Formula & System & Theory & Remark & Free energy of intermediate 1 (adduct) at 25 °C with respect to the separated reactants [kJ/mol] & G(INT2, adduct) − G(separated reactants) at 25 °C [kJ/mol] & Gibbs energy of the third transition state relative to the separated reactants (Sn-O forming, Si-Sn breaking, O-O breaking and H transfer, 25 °C) [kJ/mol] \\
\hline
Si–Sn bond oxidation in SiH$_{2}$(OH)-SnH$_{3}$ (SiGeSn cluster model) by aqueous H$_{2}$O$_{2}$ & 1 M etchant, +3 explicit H2O, multi-step oxidation & ωB97M-V/C-PCM//B3LYP-D4 & this method missed its lab check & 85.2 & 33.7 & 68.7 \\